r²SCAN ΔSCF run on low-density amorphous InGaZnO₄ (5.24 g/cm³), Ga atom (with a share of the trapped electrons; neighbours O at 1.90, 1.92 and 1.95 Å; nearest metal Zn at 2.55 Å; 1.58 Å from the defect) at an O vacancy (charge 0; the missing O was bonded to 1 Ga and 2 Zn; nearest metals Ga at 1.6 Å, Zn at 1.7 Å, Zn at 2.1 Å, Zn at 2.9 Å and Ga at 3.0 Å) (remark: not checked against measurements; a learned potential made the glass; includes a lasting rearrangement of the glass) finished: core-level Ga 2p binding-energy shift (relative to its element's mean in the defect-free film) = -0.62 eV
r²SCAN ΔSCF run on amorphous Ga2O3, metal atom (of those within 4 Å) whose 1s level changes most at interstitial H (charge +1) (remark: not checked against measurements; a learned potential made the glass; without the cell's charged background, about 0.2 eV higher per unit of positive charge; some sites include a lasting rearrangement of the glass) finished: core-level Ga 2p binding-energy shift (relative to its element's mean in the defect-free film, mean over 16 sites where that is Ga) = 0.26 eV, core-level Ga 2p binding-energy shift (relative to its element's mean in the defect-free film, lowest of 16 sites where that is Ga) = -0.46 eV, core-level Ga 2p binding-energy shift (relative to its element's mean in the defect-free film, highest of 16 sites where that is Ga) = 0.73 eV, core-level Ga 2p binding-energy shift (relative to its element's mean in the defect-free film, mean over the 5 sites where it's bonded to 4 O) = 0.48 eV, core-level Ga 2p binding-energy shift (relative to its element's mean in the defect-free film, mean over the 10 sites where it's bonded to 5 O) = 0.23 eV
HSE06 ΔSCF run on HfO2 on Ga-terminated GaAs(001), Ga atom (bonded to 1 H at 1.55 Å, 1 O at 1.87 Å and 2 As at 2.43 to 2.44 Å; 0.6 Å into the GaAs from the interface) in a stack (remark: atoms' shifts narrowly missed their lab check; one small model of the interface) finished: core-level Ga 2p binding-energy shift (relative to the mean line inside the GaAs) = -0.25 eV
r²SCAN ΔSCF run on CuAu-I ordered InGaAs₂ in P4̄m2, vacancy on the As sublattice (V_As), In and Ga in alternate (001) planes (the real alloy is mostly random), charge +1, atom: Ga with 3 As at 2.40 to 2.41 Å, 3.0 Å from the defect (remark: such values missed their lab check, which had only other elements; one k-point can split like atoms by about 0.3 eV) finished: core-level Ga 2p binding-energy shift (relative to the perfect crystal) = 0.64 eV, initial-state part of the Ga 2p shift (relative to the perfect crystal) = 0.72 eV, final-state (screening) part of the Ga 2p shift (relative to the perfect crystal) = -0.08 eV
LAK ΔSCF on r²SCAN geometries run on In-Ga-O in the amorphous phase (In:Ga at. ratio 1:1), metal with a share of the trapped electrons at an O vacancy (charge 0) (remark: not checked against measurements; a learned potential made the glass; some sites may ionize in a larger cell; some sites aren't minima in HSE06; some sites include a lasting rearrangement of the glass) finished: core-level Ga 2p binding-energy shift (relative to its element's mean in the defect-free film, mean over 14 sites where that is Ga) = -0.48 eV, core-level Ga 2p binding-energy shift (relative to its element's mean in the defect-free film, lowest of 14 sites where that is Ga) = -1.10 eV, core-level Ga 2p binding-energy shift (relative to its element's mean in the defect-free film, highest of 14 sites where that is Ga) = -0.15 eV, scatter (1σ) of the core-level Ga 2p binding-energy shift (over 14 sites where that is Ga) = 0.27 eV, core-level Ga 2p binding-energy shift (relative to its element's mean in the defect-free film, mean over the 11 sites where it's bonded to 3 O) = -0.45 eV, core-level Ga 2p binding-energy shift (relative to its element's mean in the defect-free film, mean over the 3 sites where it's bonded to 4 O) = -0.57 eV
r²SCAN ΔSCF run on non-crystalline In–Ga–Zn oxide with [In]:[Ga]:[Zn] = 2:3:1, Ga atom (neighbours O at 1.85, 1.86 and 1.86 Å; H at 1.61 Å; nearest metal Ga at 3.08 Å; 1.61 Å from the defect) at an O vacancy holding one H (charge +1; as H on metal; the missing O was bonded to 1 In, 2 Ga and 1 Zn; nearest metals Ga at 2.0 Å, Ga at 2.2 Å, Zn at 2.2 Å, In at 2.6 Å and Ga at 2.9 Å) (remark: not checked against measurements; a learned potential made the glass; includes a lasting rearrangement of the glass; without the cell's charged background, about 0.2 eV higher per unit of positive charge) finished: core-level Ga 2p binding-energy shift (relative to its element's mean in the defect-free film) = 0.13 eV
PBEsol ΔSCF on HSE06 geometries run on SiO₂ on polar-face GaN, Ga atom (bonded to 1 H at 1.82 Å and 4 N at 1.97 to 2.02 Å; bonded to the added H; 5.8 Å into the GaN from the interface at the Ga face (0001) of GaN) at interstitial H (charge -1; 5.2 Å into the GaN from the interface at the Ga face (0001) of GaN) in a stack (remark: atoms' shifts narrowly missed their lab check; one small model of the interface) finished: core-level Ga 2p binding-energy shift (relative to the same atom without the defect) = -0.67 eV, initial-state part of the Ga 2p shift (relative to the same atom without the defect) = -0.65 eV, final-state (screening) part of the Ga 2p shift (relative to the same atom without the defect) = -0.02 eV
r²SCAN ΔSCF run on non-crystalline In–Ga–Zn oxide with [In]:[Ga]:[Zn] = 4:2:3, Ga atom (with a share of the trapped electrons; neighbours O at 1.86, 1.89 and 1.90 Å; nearest metal In at 2.69 Å; 1.5 Å from the defect) at an O vacancy (charge 0; the missing O was bonded to 1 In, 1 Ga and 1 Zn; nearest metals Ga at 1.5 Å, In at 1.7 Å, Zn at 2.3 Å, In at 3.2 Å and Zn at 3.4 Å) (remark: not checked against measurements; a learned potential made the glass) finished: core-level Ga 2p binding-energy shift (relative to its element's mean in the defect-free film) = -0.05 eV